DFT (r2SCAN) predicts that cubic Ti4V4Fe15Si9 (F-43m, No. 216) has a volume of 11.4 Å³/atom.

DFT (r2SCAN) gives monoclinic Ni3PtSi4 (P21/m, No. 11) a volume of 12.7 Å³/atom.

hybrid DFT (HSE06) predicts that tetragonal BeGeN2 (P-4m2, No. 115) has a volume of 9.1 Å³/atom.

r²SCAN+U gives trigonal Hg3VO4 (P-3, No. 147) a volume of 36.1 Å³/atom.

DFT (r2SCAN) predicts that Ag3Au5S4 (R-3m) has a volume of 20.8 Å³/atom.

DFT (r2SCAN) gives orthorhombic Mg5Ag2Sb4 (Cmm2, No. 35) a volume of 26.3 Å³/atom.

r²SCAN+U predicts that CaMn(CO3)2 (R-3) has a volume of 11.2 Å³/atom.

r²SCANh predicts that triclinic CsZr2Ti3NbO13 (P-1, No. 2) has a volume of 17.5 Å³/atom.

r²SCAN+U gives rhombohedral Pr2NpO4Se (R-3m, No. 166) a volume of 17.5 Å³/atom.

DFT (r2SCAN) predicts that tetragonal VCr3N (P4/nmm, No. 129) has a volume of 11.1 Å³/atom.

r²SCAN+U gives monoclinic Ca2FeOsO6 (P21/c, No. 14) a volume of 11.5 Å³/atom.

DFT (r2SCAN) gives tetragonal Co6Ni8CuGa (I4/mmm, No. 139) a volume of 10.9 Å³/atom.

DFT (r2SCAN) gives Ag2MgSiSe4 (I-4) a volume of 25.1 Å³/atom.

DFT (r2SCAN) predicts that CrTiO2N (P-1) has a volume of 10.0 Å³/atom.

r²SCAN+rVV10 gives tetragonal AgAlGeO4 (I-4, No. 82) a volume of 14.0 Å³/atom.

r²SCAN+rVV10 predicts that triclinic Sn17Te7S24Cl20 (P1, No. 1) has a volume of 28.6 Å³/atom.

r²SCAN+U gives monoclinic Cu4ZnPt3O8 (C2/m, No. 12) a volume of 11.7 Å³/atom.

r²SCAN+rVV10 predicts that Pb3CdTe4 (Pm-3m) has a volume of 32.7 Å³/atom.

vdW-DF3-opt2 gives trigonal WMo3As8Te8 (P3m1, No. 156) a volume of 25.4 Å³/atom.

r²SCAN+rVV10 gives tetragonal Al4GeSiTe2 (I-42m, No. 121) a volume of 26.3 Å³/atom.

DFT (r2SCAN) predicts that tetragonal LaMgAsO (P4/nmm, No. 129) has a volume of 20.4 Å³/atom.

DFT (r2SCAN) predicts that Ta2NiRu3Zn2 (Pn-3m) has a volume of 14.2 Å³/atom.

r²SCAN+U predicts that tetragonal Ba4SrFeRu2O12 (P4, No. 75) has a volume of 14.3 Å³/atom.

hybrid DFT (HSE06) predicts that MgHgSi2P4 (I-4) has a volume of 20.9 Å³/atom.